When ordered Y3IrTe1.5Se0.5 in No. 12 is calculated with HSE06 hybrid DFT, the calculated E_gap is 0.00 eV. When PtRhRuTa in No. 47 is calculated with r2SCAN meta-GGA, the single-crystal elastic constant C44 is 208 GPa, the single-crystal elastic constant C55 is 215 GPa and the single-crystal elastic constant C66 is 231 GPa. When AuYBaSeS2 in No. 63 is calculated with r2SCAN+rVV10, the principal component of the electric field gradient at the selenium site is -12.7 ×10²¹ V/m², the asymmetry parameter of the electric field gradient at Se is 0.13, the principal component of the electric field gradient at the sulfur site is 9.13 ×10²¹ V/m², the asymmetry parameter of the electric field gradient at S is 0.15, the size of the S NMR quadrupolar coupling C_Q is 15.3 MHz and the highest nuclear quadrupole resonance frequency of sulfur is 7.69 MHz. When Tl2HfI4Br2 in C2/m is calculated with r2SCAN+rVV10, the CBM effective mass is 1.10 m₀.